{"formula": "amorphous oxide of In and Zn in the atomic ratio 1:1", "case": "O atom (bonded to 2 In and 2 Zn; to 1 In and 2 Zn without the defect; 3.11 Å from the defect) at an O vacancy (charge 0; the missing O was bonded to 2 In and 2 Zn; nearest metals In at 1.4 Å, Zn at 1.7 Å, In at 2.6 Å, Zn at 2.7 Å and Zn at 3.0 Å)", "xc": "LAK on r2SCAN geometries", "remark": "such values missed their lab check; a learned potential made the glass; it may ionize in a larger cell", "oxygen-17 quadrupolar coupling C_Q [MHz]": 1.43}